[PBEsol] Mg2SbN in #166: wavenumber of the lowest-lying optical phonon at the Brillouin zone centre (negative if imaginary) = 52.39 cm⁻¹
[PBEsol] Rb2HgSe2 in I4/mmm: wavenumber of the lowest-lying optical phonon at the Brillouin zone centre (negative if imaginary) = 11.85 cm⁻¹, orientationally averaged electronic relative permittivity εr,∞ = 3.564, average lattice thermal conductivity at room temperature = 1.039 W/m·K, lattice thermal conductivity κ⊥ (normal to c) at room temperature = 1.194 W/m·K, c-axis κ_lat at room temperature = 0.730 W/m·K, mean κ_lat of the monoisotopic crystal at room temperature = 1.041 W/m·K